Calculated properties

BiYGd in I4/mmm
functional: r²SCAN
density of states within about 0.4 eV of the Fermi level: 0.679 states/eV per atom
spin polarisation near the Fermi level: 0.11 %
highest zone-centre vibration of the computed cell: 151.9 cm⁻¹
largest spin moment on one atom: 7.760 μB

MgScSi2 in P4/mmm, on the lattice of MgScGe2
functional: PBEsol
lowest optical phonon at the zone centre (negative if imaginary): 126.9 cm⁻¹

ZnCdSi$_2$P$_4$ in I$\bar{4}$
functional: PBEsol
hole mass (harmonic mean over directions): 0.334 m_e
shear modulus (Hill average): 46.96 GPa
Young's modulus (Hill average): 119.4 GPa
elastic constant C11: 131.8 GPa
elastic constant C12: 62.59 GPa
elastic constant C13: 67.65 GPa

CsC in Immm
functional: DD-r2SCANH
theoretical band gap: 5.64 eV

SrCaMgTe3 in C2/c
functional: r2SCAN+SOC
formation energy: -1.60 eV/atom

Mg2CoSn in P63/mmc, +1% uniaxial strain along [11-20]
functional: HSE06
lowest optical phonon at the zone centre (negative if imaginary): 84.01 cm⁻¹

Sc2In2AlN5 in R-3m
functional: r²SCAN
lowest optical phonon at the zone centre (negative if imaginary): 96.35 cm⁻¹
mean lattice thermal conductivity at 300 K: 7.837 W/(m K)
lattice thermal conductivity across the c axis at 300 K: 8.641 W/(m K)
lattice thermal conductivity along the c axis at 300 K: 6.228 W/(m K)
mean lattice thermal conductivity at 300 K with a single isotope of each element: 7.843 W/(m K)

HfZr5Al3N3 in Cm
functional: HSE06
density of states within about 0.4 eV of the Fermi level: 0.312 states/eV per atom

Sc2PBi in P63/mmc, at 1.5 GPa
functional: PBEsol
volume: 21.3 Å³/atom

PtNi5 in P-6m2, -0.75% biaxial strain in the (0001) plane
functional: HSE06
theoretical band gap: 0.00 eV

4H-Ge in P63/mmc, -0.8% uniaxial strain along [11-20]
functional: Tersoff (force field)
lowest optical phonon at the zone centre (negative if imaginary): 75.50 cm⁻¹

AuLuBa$_2$O$_6$ in Fm$\bar{3}$m
functional: PBEsol
Poisson's ratio (Hill average): 0.259
longitudinal speed of sound in a polycrystal: 5.473 km/s
transverse speed of sound in a polycrystal: 3.123 km/s
elastic Debye temperature: 427.4 K